First-principles data

tetragonal Au6PtAg (I4/mmm), under biaxial strain of +1.5% in the (110) plane by DFT-PBEsol (remark: doubtful) -> density of states N(E) averaged over approximately E_F ± 0.2 eV 0.310 states/eV per atom, strain energy per atom 2.987 meV atom⁻¹
Hf4N3 (C2/m), -2% biaxial strain in the (001) plane by AM05 -> density of states N(E) averaged over approximately E_F ± 0.2 eV 0.337 states/eV per atom
NaCl-type PuAs by DFT-PBEsol -> density of states N(E) averaged over approximately E_F ± 0.2 eV 3.602 states/eV per atom, Fermi velocity averaged over the Fermi surface 0.743 10⁵ m/s, degree of spin polarisation around E_F 97.07 %, polycrystalline shear modulus in the Voigt-Reuss-Hill approximation 50.16 GPa, E_VRH 125.9 GPa, elastic stiffness coefficient c11 236.6 GPa
orthorhombic Ir5W (Amm2), under biaxial strain of +2.4% in the (100) plane by DFT (r2SCAN) -> density of states N(E) averaged over approximately E_F ± 0.2 eV 0.782 states/eV per atom, strain energy per atom 32.95 meV atom⁻¹, average in-plane stress (σ_xx + σ_yy)/2 (tensile > 0) 14.46 GPa
rhombohedral Al3CuCo3 (R3m) by GAM -> density of states N(E) averaged over approximately E_F ± 0.2 eV 0.692 states/eV per atom, degree of spin polarisation around E_F -54.59 %, largest local spin magnetic moment μ_spin 1.894 μB
tetragonal Co4Rh3Ni (P4mm), -2.25% strain applied along the [110] axis by DFT-PBEsol -> density of states N(E) averaged over approximately E_F ± 0.2 eV 1.442 states/eV per atom, degree of spin polarisation around E_F -21.31 %, largest local spin magnetic moment μ_spin 1.658 μB, strain energy per atom 4.491 meV atom⁻¹, uniaxial stress (+ tensile, − compressive) -5.325 GPa
tetragonal FeRh8 (I4/mmm) by WC -> density of states N(E) averaged over approximately E_F ± 0.2 eV 1.267 states/eV per atom, degree of spin polarisation around E_F 18.47 %, largest local spin magnetic moment μ_spin 2.681 μB
cubic WCo (Pm-3m), constrained to the CoFe lattice by DFT (LDA) -> density of states N(E) averaged over approximately E_F ± 0.2 eV 1.318 states/eV per atom, Fermi velocity averaged over the Fermi surface 4.623 10⁵ m/s, largest local spin magnetic moment μ_spin 0.000 μB
h-W2N3, P = 1.5 GPa by DFT (LDA) -> density of states N(E) averaged over approximately E_F ± 0.2 eV 0.422 states/eV per atom
rhombohedral SbBSe (R-3m), under biaxial strain of +4.5% in the (0001) plane by rVV10 -> density of states N(E) averaged over approximately E_F ± 0.2 eV 0.160 states/eV per atom, strain energy per atom 34.89 meV atom⁻¹, average in-plane stress (σ_xx + σ_yy)/2 (tensile > 0) 5.698 GPa
A15 AuV3 (Pm-3n), -1% strain applied along the [001] axis by DFT-PBEsol -> density of states N(E) averaged over approximately E_F ± 0.2 eV 1.749 states/eV per atom, strain energy per atom 1.364 meV atom⁻¹, uniaxial stress (+ tensile, − compressive) -3.201 GPa
trigonal Hg2PbTe3 (P-3m1), P = 2 GPa by TM -> density of states N(E) averaged over approximately E_F ± 0.2 eV 0.292 states/eV per atom